Calculated properties

| Compound | Case | Theory | Remark | Result |
|---|---|---|---|---|
| gas-phase formation of Ti(SiCl₃)Br₃ and HBr from TiBr₄ and SiHCl₃ by silylation | - | ωB97X-D3(BJ) | - | activation entropy at 298 K and 1 bar (from separated reactants, singlet path) -144.7 J/(mol K); zero-point contribution to the activation enthalpy (from separated reactants, singlet path) -7.4 kJ/mol |
| gas-phase protolysis Ru(EtCp)(dmpd) + N2H4 → Ru(NH2NH)(dmpd) + EtCpH | EtCpH: 1-ethylcyclopentadiene, dmpd: 2,4-dimethylpentadienyl | ωB97X-D3(BJ) | - | activation entropy at 298 K and 1 bar (from separated reactants, singlet path) -184.8 J/(mol K); zero-point contribution to the activation enthalpy (from separated reactants, singlet path) -8.6 kJ/mol |
| bimolecular gas-phase insertion step SiF₂ + SnCl₄ → Sn(SiClF₂)Cl₃ | - | ωB97X-D3(BJ) | - | activation entropy at 298 K and 1 bar (from separated reactants, singlet path) -154.6 J/(mol K); zero-point contribution to the activation enthalpy (from separated reactants, singlet path) 3.4 kJ/mol |
| addition reaction MoOF₄ + HCl → Mo(OH)ClF₄ in the gas phase | - | ωB97X-D3(BJ) | - | activation entropy at 298 K and 1 bar (from separated reactants, singlet path) -140.4 J/(mol K); zero-point contribution to the activation enthalpy (from separated reactants, singlet path) 0.1 kJ/mol |
| the gas-phase insertion TiF4 + SiCl2 → Ti(SiCl2F)F3 | - | ωB97X-D3(BJ) | - | activation entropy at 298 K and 1 bar (from separated reactants, singlet path) -153.1 J/(mol K); zero-point contribution to the activation enthalpy (from separated reactants, singlet path) 2.1 kJ/mol |
| gas-phase reaction HCl + Si(NH2)3 → H + SiCl(NH2)3 | second reactant: a molecular model of a K centre, which is a threefold Si with an unpaired electron; surface modeled: silicon nitride | ωB97X-D3(BJ) | - | activation entropy at 298 K and 1 bar (from separated reactants, doublet path) -138.9 J/(mol K); zero-point contribution to the activation enthalpy (from separated reactants, doublet path) -2.6 kJ/mol |
| vapor-phase ligand metathesis of SiH₂I₂ with Al(CH₃)₃ giving SiH₂ICH₃ and Al(CH₃)₂I | - | ωB97X-D3(BJ) | - | activation entropy at 298 K and 1 bar (from separated reactants, singlet path) -189.5 J/(mol K); zero-point contribution to the activation enthalpy (from separated reactants, singlet path) 9.1 kJ/mol |
| gas-phase oxidative addition Ru(chd)(CO)2 + H2O → RuH(chd)(OH)(CO)2 | chd: 1,3-cyclohexadiene | ωB97X-D3(BJ) | - | activation entropy at 298 K and 1 bar (from separated reactants, singlet path) -151.6 J/(mol K); zero-point contribution to the activation enthalpy (from separated reactants, singlet path) -2.7 kJ/mol |
| the gas-phase insertion SiH(N(CH3)2)3 + SiH2 → CH3N(CH3)Si(N(CH3)2)(SiH3)N(CH3)CH3 | - | ωB97X-D3(BJ) | - | activation entropy at 298 K and 1 bar (from separated reactants, singlet path) -161.1 J/(mol K); zero-point contribution to the activation enthalpy (from separated reactants, singlet path) 11.1 kJ/mol |
| gas-phase reaction Si(OCH3)3(CH2CH2CH3) + SiH(OSiH3)3 → SiH(OCH3)2(CH2CH2CH3) + Si(OCH3)(OSiH3)3 | second reactant: a molecular model of a hydride; surface modeled: silica | ωB97X-D3(BJ) | - | activation entropy at 298 K and 1 bar (from separated reactants, singlet path) -227.3 J/(mol K); zero-point contribution to the activation enthalpy (from separated reactants, singlet path) 7.6 kJ/mol |
| the gas-phase silylation Ru(C2H5)Cp(CO)2 + SiHCl3 → Ru(SiCl3)Cp(CO)2 + C2H6 | - | ωB97X-D3(BJ) | - | activation entropy at 298 K and 1 bar (from separated reactants, singlet path) -185.3 J/(mol K); zero-point contribution to the activation enthalpy (from separated reactants, singlet path) -2.3 kJ/mol |
| the gas-phase reaction Ru(C2H5)Cp(CO) + Si(CH3)(OSiH3)3 → Ru(Si(OSiH3)3)(C2H5)(CH3)Cp(CO) | second reactant: a molecular model of a methyl; surface modeled: a low-k organosilicate | ωB97X-D3(BJ) | another of the model's groups binds in the highest saddle, which may lie too low | activation entropy at 298 K and 1 bar (from separated reactants, singlet path) -222.8 J/(mol K); zero-point contribution to the activation enthalpy (from separated reactants, singlet path) 9.1 kJ/mol |
| the gas-phase reaction SiCl3(CH2CH2CH3) + SiH(NH2)3 → SiHCl2(CH2CH2CH3) + SiCl(NH2)3 | second reactant: a molecular model of a hydride on nitride; surface modeled: silicon nitride | ωB97X-D3(BJ) | - | activation entropy at 298 K and 1 bar (from separated reactants, singlet path) -191.4 J/(mol K); zero-point contribution to the activation enthalpy (from separated reactants, singlet path) 6.3 kJ/mol |
| the gas-phase addition MoO2I2 + HI → MoO(OH)I3 | - | ωB97X-D3(BJ) | - | activation entropy at 298 K and 1 bar (from separated reactants, singlet path) -149.5 J/(mol K); zero-point contribution to the activation enthalpy (from separated reactants, singlet path) -0.9 kJ/mol |
| gas-phase protolysis Ru(C2H5)Cp(CO)2 + HCOOH → Ru(C2H5)(HCOO)(CO)2 + CpH | - | ωB97X-D3(BJ) (ωB97X-V for some structures) | - | activation entropy at 298 K and 1 bar (from separated reactants, singlet path) -175.2 J/(mol K); zero-point contribution to the activation enthalpy (from separated reactants, singlet path) -12.7 kJ/mol |
| the gas-phase silylation TiBr4 + SiH2Cl2 → Ti(SiHCl2)Br3 + HBr | - | ωB97X-D3(BJ) | - | activation entropy at 298 K and 1 bar (from separated reactants, singlet path) -148.1 J/(mol K); zero-point contribution to the activation enthalpy (from separated reactants, singlet path) -6.1 kJ/mol |